Calculated properties

compound  symmetry  theory  remark  ω_max(Γ) [1/cm]
tetragonal Ag2CuAsS4  I-42m, no. 121  r²SCAN  without LO-TO splitting  352